rhombohedral Ag$_{4}$Br$_{5}$Cu in R3m, No. 160 was studied in PBEsol, where its formation energy per atom equals -0.36 eV/atom.
Within r²SCAN, hexagonal KTiCl3 in No. 194 is found to have a formation energy per atom of -1.93 eV/atom.